Simulation summary

a R-3m Pt3Te4(0001) contact on P41212 TeO2(110) was studied in r2SCAN+rVV10 with HSE06 band edges (remark: this method failed a lab check: a barrier's change between two metals on one substrate), where its Ec − EF at the interface equals 2.77 eV and its EF − Ev at the interface equals 1.35 eV.